Simulation summary

r2SCAN+rVV10 predicts that a C atom (in C10H24MoN3; bonded to 3 H and N; one of 2 alike) of the adsorbed product of the step N-H* + Mo(NtBu)2(NMe2)2 → N-Mo(NtBu)2(NMe2)* + HNMe2 on NH2- and NH-covered beta-phase Si3N4(0001) (6.0 and 6.0 per nm², respectively) (surface coverage 0.67 nm⁻²) (remark: the product may have lower forms) has a shortest C–H bond length of 1.09 angstrom, a largest bond length d(C–H) of 1.10 angstrom, an internuclear distance of the carbon-nitrogen bond of 1.45 angstrom and a vertical position with respect to the top non-H surface atom prior to adsorption of 2.4 angstrom.

r2SCAN+rVV10 predicts that (cyclopentadienyl)tris(dimethylamido)hafnium adsorbed on a full inhibitor layer of 1,3-dimethylimidazol-2-ylidene (bound by IMe → C5H7N2* + ½ H2; 3.4 per nm²), less one molecule per cell, on clean copper (111) surface (slab cell with a surface area of 1.48 nm²) (remark: not checked against measurements) has an energy of molecular adsorption, with negative values meaning bound of -0.99 eV.

LAK on r2SCAN geometries predicts that a Zn atom (bonded to 4 O at 1.89 to 2.13 Å) in non-crystalline In–Ga–Zn oxide with [In]:[Ga]:[Zn] = 1:1:2 (pristine, quenched model 3) (remark: such values missed their lab check; a learned potential made the glass) has a ⁶⁷Zn C_Q of 25.1 MHz.

LAK on r2SCAN geometries gives an In atom (bonded to 5 O; to 6 O without the defect; 3.61 Å from the defect) at an O vacancy holding two H (charge 0; as two H on metals; the missing O was bonded to 2 In and 2 Zn; nearest metals Zn at 1.8 Å, Zn at 2.0 Å, In at 2.2 Å, Ga at 3.4 Å and Ga at 3.5 Å) in a-InGaZnO4 model prepared by cooling at 270 K/ps (remark: such values missed their lab check, which had only other elements; a learned potential made the glass; includes a lasting rearrangement of the glass) a ¹¹⁵In quadrupolar coupling constant C_Q of -298 MHz.